Calculated properties

Q: What does r²SCAN give for TiHf₃N(11-1) surface (C2/m, No. 12)?
A: The surface energy γ is 1.9 J/m^2.

Q: What does r2SCAN+rVV10 give for Ti₄GeN₃ (P6₃/mmc, No. 194)?
A: The volumetric mass density is 5.76 g/cm^3, the signed distance to the hull of all other phases (positive above) is 9 meV per atom, the cohesive energy Ec is 6.45 eV per atom and the Fermi-level density of states is 0.44 per eV per atom.

Q: What does r²SCAN give for Pd₅ZrSi (P4/mmm, No. 123)?
A: The average volume per atom is 16 Å³ per atom.

Q: What does r²SCAN give for In₃Sr (P6₃/mmc, No. 194)?
A: The average vacancy-set energy is 0.80 eV.

Task: estimate the r²SCAN result for the (111) surface of La2Zr2O7 (Fd-3m) (remark: may be polar).
Answer: surface energy γ 1.5 J/m^2

Task: estimate the r²SCAN result for MnAs₂O₆ (P-31m, No. 162).
Answer: K0 155 GPa

Task: estimate the r²SCAN result for Zr₆CN₂(2-1-12) surface (P-31m, No. 162).
Answer: surface energy γ 1.8 J/m^2

Task: estimate the GGA-PBEsol result for V5C2 (C2/c).
Answer: E_form -0.4 eV per atom

Task: estimate the r2SCAN+rVV10 result for Pr₃Si₆N₁₁(111) surface (P4bm, No. 100) (remark: from the mean of two faces 1.3 eV apart; 4f levels left out).
Answer: EA (semi-local DFT) 1.84 eV and IE (semilocal DFT) 5.16 eV

Q: What does r²SCAN give for cubic Lu₂O₃(111) surface (on: cation) (remark: with the H2O split)?
A: The E_ads (H₂O, metal/metalloid ion site) is -2.23 eV and the H₂O adsorption energy minus NH₃ adsorption energy on a metal/metalloid cation is -1.28 eV.

Task: estimate the r2SCAN+rVV10 result for the (131) surface of Y6GaS5 (C2/m).
Answer: surface energy γ 0.9 J/m^2

Q: What does HSEsol give for Hg₂₇S₂₆Br (F-43m, No. 216)?
A: The calculated band gap is 0.0 eV.

Q: What does r²SCAN give for Ti₂₀HfPt₃Ba₂₄O₇₂ (P3m1, No. 156)?
A: The calculated band gap is 2.3 eV.

Q: What does r²SCAN give for Co₂LaGeC(112) surface (Cmcm, No. 63)?
A: The surface energy γ is 1.2 J/m^2.

Q: What does r²SCAN give for the (100) surface of cubic antiperovskite Ba3SbN (Pm-3m) (remark: may be polar)?
A: The surface energy γ is 0.6 J/m^2.

Q: What does r2SCAN+rVV10 give for Ir₂SnO₆ (C2/m, No. 12)?
A: The rigidity modulus is 111 GPa and the Young modulus is 289 GPa.

Task: estimate the r²SCAN result for ReSc₆O₁₂ (R-3, No. 148) (remark: the magnetic order is undecided).
Answer: net spin moment 0.0 μ_B/atom

Task: estimate the HSE06 result for Ca₆ScCrB₆O₁₈ (R-3, No. 148) (remark: the magnetic order is undecided).
Answer: max. atomic moment 2.44 Bohr magnetons, μ_0M_s 0.10 T and energy gain of the FM state over the most stable alternative spin configuration 0.0 meV per magnetic atom

Task: estimate the r2SCAN+rVV10 result for Y₂PS (R-3m, No. 166).
Answer: elongation ratio of the Wulff shape 1, flatness of the minimum-surface-energy crystal shape 1, fractional area of the dominant set of symmetry-equivalent faces on the Wulff polyhedron 100 %, ⟨γ⟩_Wulff 0.94 J/m^2, energy of formation for a particle 5 nanometres in size -1.976 eV per atom and equilibrium morphology sphericity 0.81

Task: estimate the r2SCAN, quasi-harmonic to first order result for mullite-type Al₄Bi₂O₉.
Answer: average linear CTE at 300 K (r2SCAN) 4.6 ppm/°C, mean linear CTE (300–1000 K, r2SCAN) 6.2 ppm/°C, average Grüneisen parameter at 300 K (r2SCAN) 0.67 and r2SCAN thermal pressure coefficient at 300 K 1.63 MPa/K

Task: estimate the r²SCAN result for CNGS (NbGa₃Ca₃Si₂O₁₄).
Answer: volumetric mass density 4.13 g/cm^3, signed distance to the hull of all other phases (positive above) 10 meV per atom and cohesive energy Ec 5.93 eV per atom
In experiments on it, the density is 4.15 g/cm³ (langasite type, single crystal, 298 K).

Task: estimate the r2SCAN, quasi-harmonic to first order result for scheelite-type ZrGeO₄.
Answer: average linear CTE at 300 K (r2SCAN) 4.8 ppm/°C, mean linear CTE (300–1000 K, r2SCAN) 6.2 ppm/°C, average Grüneisen parameter at 300 K (r2SCAN) 1.13 and r2SCAN thermal pressure coefficient at 300 K 3.18 MPa/K

Q: What does GGA-PBEsol give for RuZr₅Sb₂(210) surface (Pbcn, No. 60)?
A: The WF is 3.9 eV.

Q: What does GGA-PBEsol give for GaZr₂Sb₃ (P-4m2, No. 115)?
A: The calculated band gap is 0.0 eV.

Q: What does r2SCAN+rVV10 give for Al₈In₃CoSb₁₂(1-32) surface (P1, No. 1)?
A: The surface energy γ is 0.7 J/m^2.

Task: estimate the r2SCAN+rVV10 result for Nb₃AsTe₃ (P6₃/m, No. 176).
Answer: rigidity modulus 50 GPa and Young modulus 123 GPa

Task: estimate the r²SCAN result for NbCo5 (F-43m).
Answer: max. atomic moment 1.81 Bohr magnetons, μ_0M_s 1.23 T, absolute DOS spin polarization at EF 51 % and energy gain of the FM state over the most stable alternative spin configuration 73 meV per magnetic atom

Q: What does r²SCAN give for Ti₂Zr (P6/mmm, No. 191)?
A: The max. atomic moment is 0.77 Bohr magnetons, the μ_0M_s is 0.00 T, the absolute DOS spin polarization at EF is 0.00 % and the energy gain of the FM state over the most stable alternative spin configuration is -16 meV per magnetic atom.

Task: estimate the r²SCAN result for TlFeSe2 (C2/m).
Answer: volumetric mass density 6.38 g/cm^3, signed distance to the hull of all other phases (positive above) -68 meV per atom and cohesive energy Ec 3.44 eV per atom

Q: What does RPBE give for the (001) surface of Ti2AlSi3 (Amm2)?
A: The DFT-RPBE adsorption energy Ead of molecularly adsorbed N₂ is -0.23 eV.

Task: estimate the r2SCAN+rVV10 result for ThZn2 (P6/mmm).
Answer: E_form -0.3 eV per atom

Task: estimate the r²SCAN result for GaBaGe (P6₃/mmc, No. 194).
Answer: volumetric mass density 5.55 g/cm^3, signed distance to the hull of all other phases (positive above) -6 meV per atom, cohesive energy Ec 3.57 eV per atom and Fermi-level density of states 0.45 per eV per atom